crystal; space group; system; theory; remark; result
symmetric Σ17 (530) [001] tilt boundary in body-centered cubic tungsten; -; -; PBEsol; the same calculation in r2SCAN missed its lab check; grain boundary energy 2.651 J/m²
In/Nb co-substituted Pca2₁ HfO₂ (In on 12.5% of cation sites, Nb on 12.5% of cation sites); -; zero stress, one Hf₂₄In₄Nb₄O₆₄ special quasirandom structure (SQS); HSE06 on r2SCAN+rVV10 geometries; not checked against measurements; calculated band gap (counting any defect levels) 4.6 eV
surface reaction cyclo[CH(O)CHCHCHCHCH](ads) → cyclo[CCHCHCH(O)CHCH](ads) + H(ads) on Mo(110); -; -; r2SCAN+rVV10//rev-vdW-DF2; the same calculation in rev-vdW-DF2 missed its lab check; activation barrier from the adsorbed reactant 1.10 eV
OH-terminated α-cristobalite SiO₂(101) bearing 4.9 single Si–OH groups per square nanometer; -; "C atom (in a molecule with no bond to the surface; bonded to 2 C and S) of intact adsorbed PhSH, adsorbed at a surface density of 0.61 × 10¹⁴ per cm²"; PBEsol ΔSCF on r2SCAN+rVV10 geometries; not checked against measurements; core-level C 1s binding-energy shift (relative to C bonded to 2 C and S in gaseous PhSH) -0.03 eV
clean AlAs(110); -; "band of the C-C stretch of CH3 bonded to C (mixed with the rock of CH3 bonded to C; one mode per cell) at the reacting site after the step AsH2C(CH3)3(g) → AsHC(CH3)3* + H* (at two bonded surface atoms (bare Al and bare As)), simulation cell of 1.4 nm²"; rev-vdW-DF2; the product may have lower forms; harmonic wavenumber 800 cm-1
amorphous multicomponent oxide with In, Ga and Zn cations in a mole ratio of 1:1:2; -; "Ga atom (bonded to 4 O; 2.81 Å from the defect) at an O vacancy holding two H (charge +2; as one H on metal and a hydroxyl; the missing O was bonded to 1 In and 3 Zn; nearest metals Zn at 2.0 Å, Zn at 2.0 Å, In at 2.1 Å, Zn at 2.4 Å and Zn at 3.6 Å)"; r2SCAN; "such values missed their lab check; a learned potential made the glass"; "quadrupole coupling C_Q of ⁷¹Ga -28.0 MHz; field-gradient asymmetry η 0.64"
InN (indium nitride); P6₃mc; (0001) lamella of four cubic-stacked layers, both boundaries taken together; LDA on r2SCAN geometries; -; step in an electron's potential energy across the fault (going towards the cation face) -0.330 eV
epitaxial Nb strained to the in-plane lattice of Ir(111); -; -; RPBE; the same calculation in r2SCAN+rVV10 missed its lab check on wetting; "energy per atom to add monolayer 1 from the unstrained bulk metal (negative if it wets) -0.09 eV; energy per atom to add monolayer 2 from the unstrained bulk metal 0.20 eV; energy per atom to add monolayer 3 from the unstrained bulk metal 0.37 eV; change in surface energy from the first monolayer, against the bulk metal -0.21 J/m²; binding energy per atom of the first monolayer against free atoms (positive if bound) 6.47 eV; energy per atom to bury the first monolayer under the substrate's top layer -0.90 eV"
InGaZnO₄ (IGZO); P2/m; Ga vacancy adjacent to a W atom occupying an In lattice site (V_Ga–W_In), Ga and Zn ordered in rows, charge +2, spin 1, on the In site with 6 O at a mean 2.19 Å, about C1 symmetry, nucleus: O with 2 Ga at 1.89 to 2.17 Å and 2 Zn at 1.98 to 1.99 Å, 4.27 Å from the atom with the most spin; HSE06; -; "principal ¹⁷O hyperfine value (smallest in size) -4.14 MHz; principal ¹⁷O hyperfine value (middle in size) -4.18 MHz; principal ¹⁷O hyperfine value (largest in size) -22.9 MHz; core-polarization part of the isotropic ¹⁷O hyperfine coupling 5.15 MHz"
bare C54-TiSi2(001); -; N atom (bonded to 3 Si) of intact adsorbed trisilylamine, coverage 0.64 per nm²; r2SCAN+rVV10; "the thin slab distorts; the surface is metastable, as it has a lower form; at best metastable, as a reacted form is lower; a bond of the surface opens"; "shortest bond length N-Si 1.71 Å; longest bond length N-Si 1.80 Å; height above the adsorbate-free surface's top heavy atom 2.8 Å"
amorphous Si₃N₄ with 4.3 NH₂ and 4.3 NH per 100 Å² of surface; -; inhibitor layer of butanethiol (bound by BuSH + NH2* → C4H9S* + NH3), supercell area of 1.16 nm²; HSE06-D3(BJ)//r2SCAN+rVV10; "r2SCAN+rVV10 missed its lab check on layers' densities and losses; one patch of a glass that a learned potential made; the slab has a lower form; this layer may not form"; "reaction energy per added molecule (from 0 to 0.9 per nm²) -0.52 eV; reaction energy per added molecule (from 0.9 to 1.7 per nm²) -0.53 eV; reaction energy per added molecule (from 1.7 to 2.6 per nm²) -0.56 eV; reaction energy per added molecule (from 2.6 to 3.4 per nm²) -0.08 eV"
subsurface S interstitial in Al₃Sc(111) (Al/Sc termination); -; 1.1 × 10¹⁴ S atoms/cm², most stable position in the 2.15–4.3 Å depth range; rev-vdW-DF2; metastable, as a structure with a displaced host atom lies over 1 eV lower; "vibrational frequency of S in the fixed host (lowest of three modes) 225 cm⁻¹; vibrational frequency of S in the fixed host (middle of three modes) 242 cm⁻¹; vibrational frequency of S in the fixed host (highest of three modes) 327 cm⁻¹"
gas-phase silylation SiH(N(CH3)2)3 + SiH4 → CH3N(CH3)SiH(SiH3)N(CH3)CH3 + HN(CH3)2; -; -; transition-state theory with Eckart tunneling on ωB97M-V//ωB97X-D3(BJ); not checked against measurements; "log10 of the reaction probability per collision (100 °C, high-pressure limit) -30.4; log10 of the reaction probability per collision (200 °C, high-pressure limit) -24.9; log10 of the reaction probability per collision (300 °C, high-pressure limit) -21.2; log10 of the reaction probability per collision (400 °C, high-pressure limit) -18.6"
Ruddlesden-Popper phase Sr₅Ti₄O₁₃; -; (001) film clamped to the lattice of SrVO3, space group Ccce, the ideal Ruddlesden-Popper cell's axes a ≤ b; PBEsol; the same calculation in PBEsol on the r2SCAN+rVV10 structure missed its lab check; "optical permittivity along a 5.91; optical permittivity along b 5.91; optical permittivity along c 5.61"
amorphous Al₂O₃ film surface with an areal OH density of 7.2/nm²; -; benzaldehyde adsorbed, lateral cell area 1.11 nm², under 10 Pa of gas; transition-state theory on r2SCAN+rVV10; "not checked against measurements; one patch of a glass that a learned potential made; the slab has a lower form"; log10 of the equilibrium fractional coverage by the intact molecule, ignoring reactions (250 °C) -3.0
decomposition of surface-bound P2 to 2 surface-bound phosphorus atoms on the Ir(211) facet; -; -; rev-vdW-DF2; "this method missed its lab check; a pose with a barely broken bond is lower"; activation barrier from the adsorbed reactant 0.02 eV
c-indium(III) oxide; -; N interstitial defect (Nᵢ), charge +3, C2 symmetry, local vibrational mode: the 3rd highest of 3; r2SCAN; its lab check passed, but had no case like this; isotope shift of the harmonic wavenumber (¹⁵N in place of ¹⁴N at the defect's N) -4.2 cm-1
Si₂ on MnP-type RhSi(011), Si-terminated, in the b < a < c axis setting; -; -; rev-vdW-DF2; -; "shortest bond from adsorbate Si to surface Rh 2.37 Å; shortest bond from adsorbate Si to surface Si 2.59 Å; Si-Si bond length within the adsorbate 2.45 Å"
zinc blende gallium arsenide; F4̄3m; H interstitial defect adjacent to a Ga vacancy (Hᵢ–V_Ga), q = -1, S = 1/2, approximate Cs symmetry; PBEsol on HSE06 geometries; probably depends on the cell's size; "net spin on all the As atoms 0.81 electrons; net spin on all the Ga atoms 0.17 electrons; net spin on all the H atoms 0.01 electrons"
substitutional iron (Fe_Ga) with additional hydrogen near the a-Al₂O₃/a-InGaZnO₄ heterointerface; -; 2.3 Å into the a-InGaZnO₄ from interface 1; HISS; "one site in one model; the glass itself may hold the carrier; the same calculation in HSE06 missed its lab check"; transition level above valence band of amorphous InGaZnO4 (+1/0) 3.25 eV
reaction GeH₂(GeH₃)-GeH₃ + OH⁻ (Ge-Ge cleavage, aqueous, Ge cluster model); -; direct reaction in 1 M etchant without forming an adduct, 3 extra explicit solvent waters; DLPNO-CCSD(T)/CBS//B3LYP-D4 plus ωB97M-V/SMD solvation; this method missed its lab check; "Gibbs energy of the reactant complex relative to the separated reactants (25 °C) 35.0 kJ/mol; Gibbs energy of the intermediate relative to the separated reactants (with the bond broken and a new group on the center, 25 °C) 88.3 kJ/mol; Gibbs energy of the second transition state relative to the separated reactants (H transfer, 25 °C) 112.3 kJ/mol; Gibbs energy of the product complex relative to the separated reactants (25 °C) 39.1 kJ/mol"
gas-phase ion-pair formation e⁻ + Si(O)MeCl → Si(O)Me⁺ + Cl⁻ + e⁻; -; -; PBE0-D3(BJ)//ωB97X-D3(BJ); not checked against measurements; thermochemical threshold energy at 0 K 9.24 eV
gas-phase reaction HfCp2Cl2 + HF → HfCp2FCl + HCl; -; -; PBE0-D3(BJ); -; "reaction enthalpy at 298 K -5.3 kJ/mol; reaction entropy at 298 K and 1 bar 12 J/(mol K)"
In-Ga-O in the amorphous phase (In:Ga at. ratio 1:1); -; "In atom (neighbours O at 2.12, 2.14, 2.22, 2.26, 2.29 and 2.40 Å; nearest metal In at 3.08 Å; 4.91 Å from the defect) at an O vacancy (charge +1; the missing O was bonded to 1 In and 2 Ga; nearest metals Ga at 1.7 Å, Ga at 1.8 Å, In at 2.5 Å, In at 3.5 Å and In at 3.8 Å)"; HSE06 on r2SCAN geometries; "not checked against measurements; a learned potential made the glass; this method's Ga and In couplings were 30 to 70% too small in two measured radicals; the isotropic part lacks core polarization; this form is never the stable one in HSE06"; "isotropic ¹¹⁵In hyperfine coupling 136 MHz; principal ¹¹⁵In hyperfine value (smallest in size) 134 MHz; principal ¹¹⁵In hyperfine value (middle in size) 134 MHz; principal ¹¹⁵In hyperfine value (largest in size) 141 MHz"
β-gallium(III) oxide; -; migration of the Cl interstitial, path: the lowest for long-range travel along one line, charge -1; HSE06; not checked against measurements; migration barrier 0.23 eV
Sr-doped monoclinic HfO₂ (P21/c) with Sr on 9.38% of cation sites and charge-compensating vacancies on 4.69% of O sites; -; zero stress, one Hf₂₉Sr₃O₆₁ special quasirandom structure (SQS); r2SCAN; not checked against measurements; "shortest edge of the pseudocubic cell 5.172 Å; middle edge of the pseudocubic cell 5.195 Å; longest edge of the pseudocubic cell 5.342 Å"
aqueous cleavage of the In-O bond of In(OH)2(H2O)-OSn(OH)3 (a cluster model of an oxide of In, Ga, Zn or Sn, such as IGZO or ITO) by acid hydrolysis with H3O⁺; -; hydrolysis reaction, 3 additional explicit waters, etchant concentration 1 mol/L; ωB97M-V/SMD//B3LYP-D4; "this method missed its lab check; the metal has fewer neighbors than in many solids, so may react far more easily than its film; the metal may hold too few waters; ωB97M-V's barriers on metals are below measured ones; forms with a further bridge, which can be much lower, were left out"; "Gibbs energy barrier at 25 °C (largest rise from the reactants or any minimum reached first) 51.9 kJ/mol; log10 of the Eyring rate per bond in s⁻¹ (25 °C, 1 mol/L of etchant) 3.7"
gaseous GaCl3(OH2); -; name: aquatrichlorogallium; ωB97M-V//ωB97X-D3(BJ); -; "change in the cation's energy on relaxing from the neutral's geometry -0.91 eV; change in the anion's energy on relaxing from the neutral's geometry (the anion is in loosely held pieces) -1.37 eV"
Σ59 (7-13)[11-2] symmetric tilt grain boundary in CsCl-type NiAl; -; -; PBEsol + Landauer transport; the same calculation in r2SCAN missed its lab check on pure metals' clean boundaries; "specific resistance 0.677 fΩ m²; mean electron reflection probability 40.8 %; Landauer conductance per area 0.6025 ×10¹⁵ S/m²"
TiN(111), with a full layer of O in the places of the next N, and H on one O in three; -; bis(cyclopentadienyl)dimethylhafnium adsorbed, 0.93 nm² cell; transition-state theory on r2SCAN+rVV10; not checked against measurements; "Arrhenius activation energy of molecular desorption (250 °C) 0.89 eV; log10 of the prefactor of molecular desorption in s⁻¹ (250 °C) 18.1; log10 of the rate constant of molecular desorption in s⁻¹ (150 °C) 7.5; log10 of the rate constant of molecular desorption in s⁻¹ (250 °C) 9.5; log10 of the rate constant of molecular desorption in s⁻¹ (350 °C) 10.9; log10 of the rate constant of molecular desorption in s⁻¹ (450 °C) 11.8"
Ti₂N (dititanium nitride); P4₂/mnm; Al interstitial defect (Alᵢ); r2SCAN; -; "magnetic moment of Al 0.0 μB; relaxation volume 12.9 Å³; shortest Al-Ti distance 2.32 Å; shortest Al-N distance 2.66 Å"
dissociation of adsorbed SiH₂N(CH₃)₂ into SiHN(CH₃)₂* and H* on Si-terminated NiSi₂(111); -; -; harmonic transition-state theory on optB88-vdW//rev-vdW-DF2; the same calculation in rev-vdW-DF2 missed its lab check on barriers; "log10 of the forward rate constant in s⁻¹ (200 °C) 6.1; log10 of the forward rate constant in s⁻¹ (300 °C) 7.3; log10 of the forward rate constant in s⁻¹ (400 °C) 8.2; log10 of the backward rate constant in s⁻¹ (300 °C, per site at unit coverages) 6.5"